DFT results

[ωB97M-V//r2SCAN+rVV10] AlCl3 on fluorinated bixbyite Y2O3(111) (3.1 bridging F/nm²), coverage 0.52 per nm², intact (remark: not checked against measurements): E_ads (vs. ½ Al2Cl6) = -2.97 eV
[r2SCAN-D4//ωB97X-D3(BJ)] gas-phase dissociative electron attachment e⁻ + SiMe(NH2)3 → SiMe(NH2)2⁻ + NH2 (remark: not checked against measurements): thermodynamic threshold (T = 0 K) = 3.90 eV